First-principles data

crystal	space group	system	functional	calculated energy gap [eV]
rhombohedral ordered Si0.5Ge0.25Sn0.25	R3m	+2.4% (0001) biaxial strain	HSE12s	0.2
rhombohedral SnGe2C	R3m	-1% (0001) biaxial strain	HSE06	0.0